First-principles data

Calculations on orthorhombic silicon disulfide with r2SCAN+rVV10 yield a theoretical density of 2.10 g/cm^3, a formation energy with respect to competing phases of 8 meV/atom and a cohesive energy of the solid of 4.39 eV per atom. As measured, it has a density of 2.02 g/cm³ (orthorhombic) and a cohesive energy of 4.21 eV per atom (heats of formation).
Calculations on Ni3In2Sb in P6/mmm with DFT-r2SCAN yield a theoretical density of 8.57 g/cm^3, a formation energy with respect to competing phases of 76 meV/atom, a cohesive energy of the solid of 3.72 eV per atom and a DOS(E_F) of 0.67 per eV per atom.
With DFT-r2SCAN, we obtain for YBiOS₂ in P4/nmm a theoretical density of 5.82 g/cm^3, a formation energy with respect to competing phases of 54 meV/atom and a cohesive energy of the solid of 4.95 eV per atom.
With DFT-r2SCAN, we obtain for Ru₁₅Zn₂Al in C2/m a theoretical density of 11.36 g/cm^3, a formation energy with respect to competing phases of 81 meV/atom, a cohesive energy of the solid of 5.63 eV per atom and a DOS(E_F) of 0.69 per eV per atom.
Calculations on LiBi₃O₈ in Immm with r2SCAN+rVV10 yield a theoretical density of 8.21 g/cm^3, a formation energy with respect to competing phases of 99 meV/atom, a cohesive energy of the solid of 3.75 eV per atom and a DOS(E_F) of 0.04 per eV per atom.
With r2SCAN+U, we obtain for Cu₃Nb₂O₈ in P-1 a theoretical density of 5.59 g/cm^3 and a formation energy with respect to competing phases of 16 meV/atom.
With DFT-r2SCAN, we obtain for Zr₃₂WAl₁₅C₁₆ in P6₃/mmc a theoretical density of 5.55 g/cm^3, a formation energy with respect to competing phases of 80 meV/atom, a cohesive energy of the solid of 6.41 eV per atom and a DOS(E_F) of 0.29 per eV per atom.
Calculations on Hf₂NF₂ in P-3m1 with r2SCAN+rVV10 yield a theoretical density of 10.93 g/cm^3, a cohesive energy of the solid of 6.54 eV per atom and a DOS(E_F) of 0.204 per eV per atom.
Calculations on CaLaAlSiTe₂ in R-3m with r2SCAN+rVV10 yield a theoretical density of 4.52 g/cm^3 and a cohesive energy of the solid of 4.47 eV per atom.
With r2SCAN+rVV10, we obtain for BaW₄N₅ in P4/mmm a theoretical density of 11.72 g/cm^3, a formation energy with respect to competing phases of 73 meV/atom, a cohesive energy of the solid of 6.61 eV per atom and a DOS(E_F) of 0.22 per eV per atom.
Calculations on BaAg₂SnS₄ in I222 with r2SCAN+rVV10 yield a theoretical density of 5.04 g/cm^3, a formation energy with respect to competing phases of -31 meV/atom and a cohesive energy of the solid of 3.97 eV per atom. Experimentally, BaAg2SnS4 (I222) has a density of 4.99 g/cm³ (orthorhombic, single crystal, X-ray density).
With DFT-r2SCAN, we obtain for Ti2TcFe in P4/mmm a theoretical density of 7.29 g/cm^3, a formation energy with respect to competing phases of 7 meV/atom, a cohesive energy of the solid of 5.45 eV per atom and a DOS(E_F) of 0.61 per eV per atom.
Calculations on SnGe4Si11 in F-43m with r2SCAN+rVV10 yield a theoretical density of 3.49 g/cm^3, a formation energy with respect to competing phases of 52 meV/atom and a cohesive energy of the solid of 4.49 eV per atom.
With r2SCAN+rVV10, we obtain for Cs₂Sr₃Si₄Te₄O₂₄ in R-3 a theoretical density of 4.81 g/cm^3, a formation energy with respect to competing phases of 42 meV/atom and a cohesive energy of the solid of 5.09 eV per atom.
With DFT-r2SCAN, we obtain for SrZnO2 in P-4m2 a theoretical density of 5.50 g/cm^3, a formation energy with respect to competing phases of 151 meV/atom and a cohesive energy of the solid of 4.41 eV per atom.
With r2SCAN+U+rVV10, we obtain for LiBa₆CaLa₆NiW₆O₃₆ in P1 a theoretical density of 7.41 g/cm^3 and a formation energy with respect to competing phases of 10 meV/atom.
Calculations on Be₂Se₃ in Pnma (non-spin-polarized) with r2SCAN+rVV10 yield a theoretical density of 4.36 g/cm^3 and a cohesive energy of the solid of 3.81 eV per atom.
Calculations on Fr₂Li₁₁Bi₃Te₂ in R3m with r2SCAN+D4 yield a theoretical density of 4.38 g/cm^3 and a DOS(E_F) of 0.159 per eV per atom.
Calculations on NaLiCr₂O₇ in Cmcm with r2SCAN+rVV10 yield a theoretical density of 2.29 g/cm^3, a formation energy with respect to competing phases of 194 meV/atom and a cohesive energy of the solid of 4.54 eV per atom.
With DFT-r2SCAN, we obtain for Mg₂HfB₃ in P-3m1 a theoretical density of 5.58 g/cm^3, a cohesive energy of the solid of 5.28 eV per atom and a DOS(E_F) of 0.169 per eV per atom.
Calculations on Sr₂Mg₂CuAs₃ in P6₃/mmc with r2SCAN+rVV10 yield a theoretical density of 4.50 g/cm^3, a formation energy with respect to competing phases of 8 meV/atom and a cohesive energy of the solid of 3.68 eV per atom.
Calculations on MnV₂Se₃ in P6₃/mmc with DFT-r2SCAN yield a theoretical density of 5.74 g/cm^3, a formation energy with respect to competing phases of 12 meV/atom and a cohesive energy of the solid of 4.37 eV per atom.
With r2SCAN+rVV10, we obtain for Ni₂Pd₄AgAu₃ in P4mm a theoretical density of 13.91 g/cm^3, a formation energy with respect to competing phases of 33 meV/atom, a cohesive energy of the solid of 4.27 eV per atom and a DOS(E_F) of 0.49 per eV per atom.
With DFT-r2SCAN, we obtain for HgBeTe₂ in I-42d a theoretical density of 6.85 g/cm^3, a formation energy with respect to competing phases of 19 meV/atom and a cohesive energy of the solid of 2.51 eV per atom.
Calculations on HfAl4C4 in P-3m1 with DFT-r2SCAN yield a theoretical density of 5.30 g/cm^3, a formation energy with respect to competing phases of 15 meV/atom, a cohesive energy of the solid of 6.11 eV per atom and a DOS(E_F) of 0.04 per eV per atom.
With DFT-r2SCAN, we obtain for hcp Cd in P63/mmc (no spin) a theoretical density of 8.46 g/cm^3, a cohesive energy of the solid of 1.07 eV per atom and a DOS(E_F) of 0.226 per eV per atom. As measured, Cd (P63/mmc) has a cohesive energy of 1.16 eV per atom (sublimation energy). As measured, Cd (hexagonal, P63/mmc) has a density of 8.6 g/cm³.
Calculations on ordered Mg₀.₂Zn₀.₈S in P3m1 with DFT-r2SCAN yield a theoretical density of 3.78 g/cm^3, a formation energy with respect to competing phases of 44 meV/atom and a cohesive energy of the solid of 3.31 eV per atom.
Calculations on iron monoboride in Cmcm with DFT-r2SCAN yield a theoretical density of 6.88 g/cm^3, a formation energy with respect to competing phases of -50 meV/atom, a cohesive energy of the solid of 5.68 eV per atom and a DOS(E_F) of 0.46 per eV per atom. In experiments on FeB (Pnma), the density is 6.75 g/cm³.
With DFT-r2SCAN, we obtain for KPt₃ in Pm-3m a theoretical density of 14.87 g/cm^3, a cohesive energy of the solid of 4.11 eV per atom and a DOS(E_F) of 0.775 per eV per atom.
With r2SCAN+U, we obtain for nickel tellurite in P6₃22 a theoretical density of 5.12 g/cm^3 and a formation energy with respect to competing phases of 18 meV/atom.
With r2SCAN+U, we obtain for Zn₂Ni₃O₈ in C2/m a theoretical density of 5.73 g/cm^3 and a formation energy with respect to competing phases of 81 meV/atom.
Calculations on ZrOSe in P4/nmm with r2SCAN+rVV10 yield a theoretical density of 6.06 g/cm^3, a formation energy with respect to competing phases of 9 meV/atom and a cohesive energy of the solid of 6.52 eV per atom.